Calculated properties

crystal; space group; case; method; remark; result
Ca3MgIn; Cmcm; (001) surface, 10.9 Å film; DFT (LDA); doubtful: it includes the strain energy of another functional's geometry; surface energy 0.69 J/m²
MoSTe; Imm2; sheet, 1 layer; TASK; -; ionization potential 5.15 eV
Ti2N (10-11); P-31m; d_slab = 9.7 Å; DFT-r2SCAN; -; density of states within about 0.2 eV of the Fermi level 0.841 states/eV per atom
Al2B5N5As2; R3m; -; vdW-DF-cx; -; density of states within about 0.4 eV of the Fermi level 0.096 states/eV per atom
K2TlInO4; P2/m; Cd substituting for Tl, 1 in 6; r²SCAN+D3(BJ)-ATM; -; substitution energy 0.53 eV
Fe2Co3; R-3m; -; WC; -; "density of states within about 0.2 eV of the Fermi level 0.854 states/eV per atom; spin polarisation near the Fermi level -61.52 %; largest spin moment on one atom 2.596 μB"
CoN2O2I; Pnma; neutral N monovacancy (V_N) (site 1 of 2), 48-site supercell; r²SCAN+rVV10; -; "calculated widest gap near the Fermi level 0.724 eV; calculated gap between filled and empty levels 0.592 eV"
TaNi3 (10-10); P63/mmc; d_slab = 8.8 Å; LDA (VWN); -; density of states within about 0.2 eV of the Fermi level 0.485 states/eV per atom
Mg4Ag5Sn (110); P4/mmm; d_slab = 7.2 Å; DFT-PBEsol; -; density of states within about 0.2 eV of the Fermi level 0.423 states/eV per atom
Mg3LaAl8; P3m1; Ge substituting for Al (Ge_Al) (site 1 of 4), Ge doping level: 12.5%; DFT-HSE06; -; density of states within about 0.4 eV of the Fermi level 0.363 states/eV per atom
CaZnPb; P63mc; -; DFT-r2SCAN; -; calculated band gap 0.00 eV
Sb6S4Te5; C2/m; -; DFT-r2SCAN; -; mean electron mass 0.21 electron masses
melilite-type Ba2CuGe2O7 (100); -; d_slab = 8.5 Å; DFT-HSE06; -; surface energy 1.53 J/m²
V6AlGe; Pm-3; Pb substituting for Ge (Pb_Ge), substitution level 1/4; BEEF-vdW; doubtful: it includes the strain energy of another functional's geometry; substitution energy 2.38 eV
GeSi5 (100); Pmn21; film thickness: 7.7 Å, termination: H; DFT-PBEsol; -; electron affinity 3.56 eV
Ti12AgZn3; P4/mmm; neutral Ti monovacancy (V_Ti) (site 4 of 5), 32-atom supercell, referenced to the pure elements; DFT-r2SCAN; -; defect formation energy 2.10 eV
Al4Sb3P; Imma; -; DFT-r2SCAN; -; energy of mixing from AlP and AlSb in the P42/mnm structure 44.33 meV/atom
A15 Nb3Pt; Pm-3n; Ni substituting for Pt, 25% Ni; DFT-PBEsol; doubtful: the average over energy may be far from the value at the Fermi level itself, and can even change the other way; density of states within about 0.4 eV of the Fermi level 1.070 states/eV per atom
CsTiO6I; P312; neutral Cs self-interstitial (Cs_i), 27-site supercell; DFT-HSE06; -; "calculated widest gap near the Fermi level 3.191 eV; calculated gap between filled and empty levels 0.000 eV"
Sr2SeBr2; R-3m; -; PBEsol+D3(BJ)+SOC; -; calculated band gap 3.24 eV
Zr5Ti3N8; P2/m; neutral Ti-on-Zr antisite (Ti_Zr) (site 3 of 3), 32-site supercell; DFT-r2SCAN; -; "mean outward shift of the defect site's first shell of neighbours -0.056 Å; largest shift of a host atom 0.060 Å"
C15 NbCr2; Fd-3m; Cd substituting for Cr, 1 in 16; DFT (LDA); doubtful: it includes the strain energy of another functional's geometry; substitution energy 1.70 eV
SrCaI4; P2/m; -; rVV10; doubtful; mean electron mass 0.64 electron masses
A15 Nb3Sn; Pm-3n; Ni substituting for Sn (Ni_Sn), substitution level 1/8; vdW-DF2; -; density of states within about 0.4 eV of the Fermi level 1.261 states/eV per atom